1. In2SnSe5 in P1: r2SCAN+rVV10 and r2SCAN (remark: signs depend on the cell's orientation) piezoelectric stress coefficient e<sub>21</sub> -0.04 C/m², piezoelectric stress coefficient e<sub>22</sub> 0.00 C/m², piezoelectric stress coefficient e<sub>23</sub> 0.23 C/m², piezoelectric stress coefficient e<sub>24</sub> -0.04 C/m², piezoelectric stress coefficient e<sub>25</sub> -0.13 C/m², piezoelectric stress coefficient e<sub>26</sub> -0.01 C/m²
2. HfInRh<sub>4</sub>Zn<sub>2</sub> in P4/mmm: r2SCAN energy below which phonons contribute half of the electrical resistivity at 77 K 14 meV